Ti-doped polar orthorhombic HfO2 (Pca2₁) with Ti on 6.25% of cation sites, fully relaxed (zero stress), one Hf30Ti2O64 SQS realization, single ferroelectric domain, Voigt axes 1 ∥ long lattice vector and 3 ∥ P counted from fluorite / r2SCAN meta-GGA (remark: not checked against measurements) / C11: 329 GPa / C22: 401 GPa / C33: 397 GPa / C23: 120 GPa / C13: 83 GPa / C12: 117 GPa
wurtzite GaN co-doped with Sr (4.17% of cation sites) and Si (4.17% of cation sites), stress-free, Ga44Sr2Si2N48 SQS supercell, one configuration, monodomain / r2SCAN meta-GGA (remark: not checked against measurements) / C11: 333 GPa / C12: 127 GPa / C13: 99 GPa / C33: 368 GPa / C44: 90 GPa
wurtzite GaN with Zn on 4.17% of the cation sites and Zr on 4.17% of the cation sites, stress-free, one quasi-random Ga44Zn2Zr2N48 cell, single domain / HSE06 hybrid DFT (remark: not checked against measurements) / C11: 347 GPa / C12: 134 GPa / C13: 103 GPa / C33: 368 GPa / C44: 94 GPa
O-doped wurtzite AlN with O on 6.25% of anion sites and charge-compensating vacancies on 2.08% of cation sites, (0001) film at -1% biaxial strain, Al47N45O3 cell, single domain / r2SCAN meta-GGA (remark: not checked against measurements) / C11: 408 GPa / C12: 147 GPa / C13: 104 GPa / C33: 393 GPa / C44: 114 GPa
polar orthorhombic HfO2 (space group Pca2_1) with 3.12% of the cations replaced by Si and 3.12% by Ti, fully relaxed (zero stress), one Hf30SiTiO64 SQS realization, single ferroelectric domain, Voigt axes 1 ∥ long lattice vector and 3 ∥ P counted from fluorite / DFT (PBEsol) (remark: not checked against measurements) / C11: 303 GPa / C22: 363 GPa / C33: 374 GPa / C23: 119 GPa / C13: 87 GPa / C12: 107 GPa
wurtzite GaN doped with 2.08% B on the cation sites, stress-free, Ga47BN48 SQS supercell, one configuration, monodomain / r2SCAN meta-GGA (remark: not checked against measurements) / C11: 366 GPa / C12: 133 GPa / C13: 96 GPa / C33: 404 GPa / C44: 99 GPa
wurtzite-type Al0.75Sc0.25N containing Zr at 6.25% of cation sites and charge-balancing cation vacancies at 2.08% of cation sites, (0001) film, ε_xx = ε_yy = -2%, single SQS cell (Al32Sc12Zr3N48), single ferroelectric domain / DFT-LDA (remark: not checked against measurements) / C11: 313 GPa / C12: 174 GPa / C13: 137 GPa / C33: 229 GPa / C44: 89 GPa
polar orthorhombic (Pca21) Hf0.5Zr0.5O2 with Y on 6.25% of the cation sites, compensating vacancies on 1.56% of the O sites and uncompensated vacancies on 1.56% of the O sites, stress-free, one quasi-random Hf15Zr15Y2O62 cell, single domain, axis 1 the long one and 3 along the polarization as counted from fluorite / DFT (PBEsol) (remark: not checked against measurements) / C11: 352 GPa / C22: 364 GPa / C33: 355 GPa / C23: 124 GPa / C13: 114 GPa / C12: 144 GPa
polar orthorhombic (space group No. 29) Hf0.5Zr0.5O2 co-substituted with Y (3.12% of cation sites) and Ga (3.12% of cation sites) plus compensating O-site vacancies (1.56% of O sites), fully relaxed (zero stress), one Hf15Zr15YGaO63 SQS realization, single ferroelectric domain, Voigt axes 1 ∥ long lattice vector and 3 ∥ P counted from fluorite / DFT-LDA (remark: not checked against measurements) / C11: 378 GPa / C22: 401 GPa / C33: 394 GPa / C23: 140 GPa / C13: 129 GPa / C12: 165 GPa
wurtzite GaN with Sr on 8.33% of the cation sites and Ti on 8.33% of the cation sites, stress-free, one quasi-random Ga40Sr4Ti4N48 cell, single domain / DFT (PBEsol) (remark: not checked against measurements) / C11: 276 GPa / C12: 124 GPa / C13: 100 GPa / C33: 291 GPa / C44: 73 GPa
wurtzite-type ZnO containing Sc at 4.17% of cation sites and charge-balancing cation vacancies at 2.08% of cation sites, stress-free, Zn45Sc2O48 SQS supercell, one configuration, monodomain / HSE06 hybrid DFT (remark: not checked against measurements) / C11: 199 GPa / C12: 113 GPa / C13: 95 GPa / C33: 170 GPa / C44: 42 GPa
polar orthorhombic (Pca21) HfO2 with La on 12.5% of the cation sites and Ta on 12.5% of the cation sites, stress-free, one quasi-random Hf24La4Ta4O64 cell, single domain, axis 1 the long one and 3 along the polarization as counted from fluorite / r²SCAN+rVV10 (remark: not checked against measurements; the polar phase is strongly distorted) / C11: 199 GPa / C22: 350 GPa / C33: 328 GPa / C23: 124 GPa / C13: 59 GPa / C12: 84 GPa
wurtzite AlN with 4.17% Ca on the cation sublattice and 4.17% O on the anion sublattice, stress-free, Al46Ca2N46O2 SQS supercell, one configuration, monodomain / DFT (PBEsol) (remark: not checked against measurements) / C11: 352 GPa / C12: 136 GPa / C13: 109 GPa / C33: 319 GPa / C44: 103 GPa
polar orthorhombic (Pca21) HfO2 with La on 6.25% of the cation sites and compensating vacancies on 1.56% of the O sites, (001) film at +1% biaxial strain, one quasi-random Hf30La2O63 cell, single domain, axis 1 the long one and 3 along the polarization as counted from fluorite / r²SCAN+rVV10 (remark: not checked against measurements) / C11: 315 GPa / C22: 366 GPa / C33: 361 GPa / C23: 117 GPa / C13: 93 GPa / C12: 113 GPa
polar orthorhombic ZrO2 (space group Pca2_1) with 6.25% of the cations replaced by La and 3.12% by W, fully relaxed (zero stress), one Zr29La2WO64 SQS realization, single ferroelectric domain, Voigt axes 1 ∥ long lattice vector and 3 ∥ P counted from fluorite / DFT-LDA (remark: not checked against measurements) / C11: 364 GPa / C22: 377 GPa / C33: 350 GPa / C23: 133 GPa / C13: 122 GPa / C12: 155 GPa
polar orthorhombic (Pca21) ZrO2 with Sb on 6.25% of the cation sites and compensating vacancies on 1.56% of the O sites, stress-free, one quasi-random Zr30Sb2O63 cell, single domain, axis 1 the long one and 3 along the polarization as counted from fluorite / DFT (PBEsol) (remark: not checked against measurements) / C11: 336 GPa / C22: 340 GPa / C33: 336 GPa / C23: 115 GPa / C13: 105 GPa / C12: 135 GPa
polar orthorhombic (Pca21) Hf0.5Zr0.5O2 with La on 12.5% of the cation sites and compensating vacancies on 3.12% of the O sites, (001) film at +2% biaxial strain, one quasi-random Hf14Zr14La4O62 cell, single domain, axis 1 the long one and 3 along the polarization as counted from fluorite / DFT (PBEsol) (remark: not checked against measurements; the polar phase is strongly distorted) / C11: 230 GPa / C22: 312 GPa / C33: 326 GPa / C23: 111 GPa / C13: 87 GPa / C12: 77 GPa
Ti-doped polar orthorhombic Hf0.5Zr0.5O2 (Pca2₁) with Ti on 12.5% of cation sites, fully relaxed (zero stress), one Hf14Zr14Ti4O64 SQS realization, single ferroelectric domain, Voigt axes 1 ∥ long lattice vector and 3 ∥ P counted from fluorite / HSE06 hybrid DFT (remark: not checked against measurements) / C11: 166 GPa / C22: 362 GPa / C33: 360 GPa / C23: 94 GPa / C13: 12 GPa / C12: 47 GPa
Pca2_1 Hf0.5Zr0.5O2:Sn with 6.25% Sn on the cation sublattice and 3.12% uncompensated O vacancies on the O sublattice, fully relaxed (zero stress), one Hf15Zr15Sn2O62 SQS realization, single ferroelectric domain, Voigt axes 1 ∥ long lattice vector and 3 ∥ P counted from fluorite / r²SCAN+rVV10 (remark: not checked against measurements) / C11: 345 GPa / C22: 353 GPa / C33: 356 GPa / C23: 117 GPa / C13: 98 GPa / C12: 122 GPa
polar orthorhombic Hf0.25Zr0.75O2 (space group 29) with cation-site Y at 12.5% and compensating O vacancies on 3.12% of the O sublattice, fully relaxed (zero stress), one Zr21Hf7Y4O62 SQS realization, single ferroelectric domain, Voigt axes 1 ∥ long lattice vector and 3 ∥ P counted from fluorite / r2SCAN meta-GGA (remark: not checked against measurements; a more distorted form of the stress-free polar phase is lower) / C11: 333 GPa / C22: 377 GPa / C33: 368 GPa / C23: 130 GPa / C13: 108 GPa / C12: 137 GPa
wurtzite Al0.67Sc0.33N with P on 4.17% of the anion sites, stress-free, one quasi-random Al32Sc16P2N46 cell, single domain / HSE06 hybrid DFT (remark: not checked against measurements) / C11: 303 GPa / C12: 146 GPa / C13: 120 GPa / C33: 232 GPa / C44: 96 GPa
polar orthorhombic HfO2 (space group 29) with cation-site Ca at 3.12% and compensating O vacancies on 1.56% of the O sublattice, ε_biax = -3%, (111) film, one Hf31CaO63 SQS, monodomain, axes: 1 long, 3 along P (P = 0 in fluorite) / DFT (PBEsol) (remark: not checked against measurements) / C11: 431 GPa / C22: 401 GPa / C33: 382 GPa / C23: 139 GPa / C13: 148 GPa / C12: 185 GPa
wurtzite polymorph of AlN, (0001) film, +2% biaxial strain, single-domain / DFT-LDA (remark: not checked against measurements) / C11: 361 GPa / C12: 116 GPa / C13: 111 GPa / C33: 308 GPa / C44: 123 GPa
polar orthorhombic HfO2 (space group 29) with cation-site Mn at 3.12% and compensating O vacancies on 1.56% of the O sublattice, fully relaxed (zero stress), one Hf31MnO63 SQS realization, single ferroelectric domain, Voigt axes 1 ∥ long lattice vector and 3 ∥ P counted from fluorite / HSE06 hybrid DFT (remark: not checked against measurements) / C11: 366 GPa / C22: 405 GPa / C33: 406 GPa / C23: 130 GPa / C13: 106 GPa / C12: 139 GPa